Calculated properties

AlH(CH3)2* → Al(CH3)2* + H* on Br-precovered, Al-terminated Al3Ti(110) (8.6 Br/nm²), 1.4 nm² cell | harmonic transition-state theory on optB88-vdW//rev-vdW-DF2 (remark: the same calculation in rev-vdW-DF2 missed its lab check on clean surfaces' barriers; the surface itself rearranges; the layer rearranges into a lower form than its reference; an adsorbed state may be short-lived; the layer has a lower arrangement that the search missed; counts from the reactant's rearranged layer; may include a further rebuilding of the surface; a lower path, on which other bonds change too, may exist) | log₁₀ of the forward rate constant kf (s⁻¹) at 200 °C 8.6 | log₁₀ of the forward rate constant kf (s⁻¹) at 300 °C 9.3 | log₁₀ of the forward rate constant kf (s⁻¹) at 400 °C 9.8
the reaction CHOH* → CH* + OH* on Hf/N-terminated HfN(100) | harmonic transition-state theory on RPBE//rev-vdW-DF2 | log₁₀ of the forward rate constant kf (s⁻¹) at 200 °C 7.0 | log₁₀ of the forward rate constant kf (s⁻¹) at 300 °C 7.9 | log₁₀ of the forward rate constant kf (s⁻¹) at 400 °C 8.5 | 300 °C reverse rate constant per site at unit coverages, log10(k/s⁻¹) -6.2
Rh(acac)3* → Rh(CH3C(O)CHC(CH2)O)(acac)2* + H* on Zn-modified Rh(111) (Zn coverage 15.9 nm⁻²), 1.57 nm² cell, acac: acetylacetonate | harmonic transition-state theory on rev-vdW-DF2 (remark: this method missed its lab check on clean surfaces' barriers; may be too fast, as any rise to the separated fragments isn't counted) | log₁₀ of the forward rate constant kf (s⁻¹) at 200 °C -5.0 | log₁₀ of the forward rate constant kf (s⁻¹) at 300 °C -2.1 | log₁₀ of the forward rate constant kf (s⁻¹) at 400 °C 0.0 | reactive sticking coefficient at 300 °C (log10) -16.8
decomposition of surface-bound RuF5 to surface-bound RuF4 and F on Ru(0001) with 9.8 coadsorbed O atoms per nm², 1.02 nm² cell | harmonic transition-state theory on r2SCAN+rVV10//rev-vdW-DF2 (remark: the same calculation in rev-vdW-DF2 missed its lab check on clean surfaces' barriers; may be too fast, as any rise to the separated fragments isn't counted) | log₁₀ of the forward rate constant kf (s⁻¹) at 200 °C 2.6 | log₁₀ of the forward rate constant kf (s⁻¹) at 300 °C 4.3 | log₁₀ of the forward rate constant kf (s⁻¹) at 400 °C 5.5 | log10 of the reactive uptake coefficient at 300 °C, excluding site blocking by the layer 0.0
dissociation of adsorbed RuF into adsorbed Ru and adsorbed F on Al/Ru-terminated RuAl(110) | harmonic transition-state theory on optB88-vdW//rev-vdW-DF2 (remark: the same calculation in rev-vdW-DF2 missed its lab check on barriers; the saddle has no imaginary mode on a rigid slab) | log₁₀ of the forward rate constant kf (s⁻¹) at 200 °C 8.8 | log₁₀ of the forward rate constant kf (s⁻¹) at 300 °C 9.4 | log₁₀ of the forward rate constant kf (s⁻¹) at 400 °C 9.9 | 300 °C reverse rate constant per site at unit coverages, log10(k/s⁻¹) 11.1
HCHO* → HCO* + H* on acac-precovered Ir(111) (3.1 acac/nm²), 1.61 nm² cell, acac: acetylacetonate | harmonic transition-state theory on rev-vdW-DF2 (remark: this method missed its lab check on clean surfaces' barriers; the layer rearranges into a higher form than its reference, and a lower one may exist; the layer has a lower arrangement that the search missed; the search may have missed a lower arrangement of the layer; the saddle is mainly another motion than the bond's breaking) | log₁₀ of the forward rate constant kf (s⁻¹) at 200 °C 12.1 | log₁₀ of the forward rate constant kf (s⁻¹) at 300 °C 12.2 | log₁₀ of the forward rate constant kf (s⁻¹) at 400 °C 12.3
the reaction Hf(cyclo[CCHCHCHCH])Cl3* → HfCl3* + cyclo[CCHCHCHCH]* on Si-terminated HfSi(210) (axes b < c < a) | harmonic transition-state theory on RPBE//rev-vdW-DF2 (remark: an adsorbate's ring lies on the surface, and has nearly left its metal; the saddle has no imaginary mode on a rigid slab) | log₁₀ of the forward rate constant kf (s⁻¹) at 200 °C 11.8 | log₁₀ of the forward rate constant kf (s⁻¹) at 300 °C 12.0 | log₁₀ of the forward rate constant kf (s⁻¹) at 400 °C 12.1
reaction MoO2(acac)2* → MoO2(CH3C(O)CHC(CH2)O)(acac)* + H* on Mo(321) precovered with 5.4 Al per nm², 1.67 nm² cell, acac: acetylacetonate | harmonic transition-state theory on rev-vdW-DF2 (remark: this method missed its lab check on clean surfaces' barriers; may be too fast, as any rise to the separated fragments isn't counted) | log₁₀ of the forward rate constant kf (s⁻¹) at 200 °C 12.3 | log₁₀ of the forward rate constant kf (s⁻¹) at 300 °C 12.4 | log₁₀ of the forward rate constant kf (s⁻¹) at 400 °C 12.5 | reactive sticking coefficient at 300 °C (log10) 0.0
SiBr3I(a) → SiBr3(a) + I(a) on the Si-terminated (110) face of Mo5Si3 | harmonic transition-state theory on RPBE//rev-vdW-DF2 (remark: DFT didn't follow the whole path; the reactant is unbound in this method, so this means little) | log₁₀ of the forward rate constant kf (s⁻¹) at 200 °C 10.5 | log₁₀ of the forward rate constant kf (s⁻¹) at 300 °C 10.9 | log₁₀ of the forward rate constant kf (s⁻¹) at 400 °C 11.1
the reaction Al(C2H5)(dmap)* → Al(C2H5)* + dmap* on Al/Cu-terminated θ-CuAl2(101), dmap: 1-dimethylamino-2-propoxide | harmonic transition-state theory on RPBE//rev-vdW-DF2 | log₁₀ of the forward rate constant kf (s⁻¹) at 200 °C 1.2 | log₁₀ of the forward rate constant kf (s⁻¹) at 300 °C 3.4 | log₁₀ of the forward rate constant kf (s⁻¹) at 400 °C 5.0 | 300 °C reverse rate constant per site at unit coverages, log10(k/s⁻¹) 6.7
reaction tmm* → CH2C(CH)CH2* + H* on Al-terminated NiAl(100), tmm: trimethylenemethane | harmonic transition-state theory on rev-vdW-DF2 (remark: this method missed its lab check on barriers) | log₁₀ of the forward rate constant kf (s⁻¹) at 200 °C -1.3 | log₁₀ of the forward rate constant kf (s⁻¹) at 300 °C 1.2 | log₁₀ of the forward rate constant kf (s⁻¹) at 400 °C 3.0 | 300 °C reverse rate constant per site at unit coverages, log10(k/s⁻¹) -1.3
cleavage of CHCHCHCHC* into CHCCHCHC* and H* on Al/Cu-terminated η2-CuAl(001) (setting with b shortest and a longest) | harmonic transition-state theory on optB88-vdW//rev-vdW-DF2 (remark: the same calculation in rev-vdW-DF2 missed its lab check on barriers) | log₁₀ of the forward rate constant kf (s⁻¹) at 200 °C 0.4 | log₁₀ of the forward rate constant kf (s⁻¹) at 300 °C 2.6 | log₁₀ of the forward rate constant kf (s⁻¹) at 400 °C 4.2 | 300 °C reverse rate constant per site at unit coverages, log10(k/s⁻¹) 3.8
reaction CCHCH2O* + O* → CCHCHO* + OH* on the Pt(111) surface | harmonic transition-state theory on optB88-vdW//rev-vdW-DF2 (remark: the same calculation in rev-vdW-DF2 missed its lab check on barriers) | lg(kf/s⁻¹) at 200 °C, site-normalised, unit coverages 2.0 | lg(kf/s⁻¹) at 300 °C, site-normalised, unit coverages 3.9 | lg(kf/s⁻¹) at 400 °C, site-normalised, unit coverages 5.3 | 300 °C reverse rate constant per site at unit coverages, log10(k/s⁻¹) -1.7
N2H4* + I* → NH2NH* + HI* on the Mo/N-terminated β-Mo2N(001) surface | harmonic transition-state theory on r2SCAN+rVV10//rev-vdW-DF2 (remark: the same calculation in rev-vdW-DF2 missed its lab check on barriers) | lg(kf/s⁻¹) at 200 °C, site-normalised, unit coverages -8.2 | lg(kf/s⁻¹) at 300 °C, site-normalised, unit coverages -4.4 | lg(kf/s⁻¹) at 400 °C, site-normalised, unit coverages -1.8 | 300 °C reverse rate constant per site at unit coverages, log10(k/s⁻¹) 10.0